Ba2SrPbS4 (space group P2/m), in the unit cell of Ba2SrCaS4
functional: GLLB-SC
remark: doubtful
electron effective mass m*: 0.51 m_e

SrBi2SnO6 (space group R3), ε_biax = -0.8% in the (10-10) plane
functional: r²SCAN
electron effective mass m*: 0.98 m_e

Ga5Al3TeSe7 (space group P3m1), -0.75% biaxial strain in the (0001) plane
functional: rev-vdW-DF2
remark: doubtful
electron effective mass m*: 0.13 m_e

ordered GaTe0.5Se0.5 (space group P63mc)
functional: DFT-LDA
electron effective mass m*: 0.10 m_e

BiSbO4 (bismuth antimonate) (space group I41/amd)
functional: LAK
remark: doubtful
electron effective mass m*: 1.34 m_e

RbAu2PSe4 (space group I222), ε_biax = +1.5% in the (001) plane
functional: GGA-PBEsol
electron effective mass m*: 0.77 m_e

InLu5N6 (space group C2/m)
functional: HSE
electron effective mass m*: 0.28 m_e

Li3GaN2 (lithium gallium nitride) (space group Ia-3), ε_biax = -3% in the (110) plane
functional: r²SCAN+D3(BJ)
electron effective mass m*: 0.38 m_e

KCdGeO3F (space group P-6m2)
functional: GGA-PBEsol
electron effective mass m*: 0.29 m_e

PbCd2HgSe4 (space group Aem2)
functional: r²SCAN
electron effective mass m*: 0.52 m_e

YbFCl (space group P4/nmm), 12 GPa
functional: GGA-PBEsol
remark: doubtful: two programs disagree under PBEsol
electron effective mass m*: 0.43 m_e

MgV2O5 (space group Cmcm), under uniaxial strain of +2.4% in the [001] direction, other dimensions fixed
functional: r²SCAN
remark: doubtful
electron effective mass m*: 2.67 m_e

CFN (space group Imm2)
functional: DFT-LDA
remark: doubtful
electron effective mass m*: 0.83 m_e

C20H14N2 (space group P-1), 3 GPa
functional: DFT-LDA
electron effective mass m*: 2.46 m_e

Mg2SnTe4 (space group I-42m)
functional: r²SCAN
electron effective mass m*: 0.53 m_e

KLiCrO4 (space group I-4)
functional: r²SCAN
remark: doubtful
electron effective mass m*: 4.84 m_e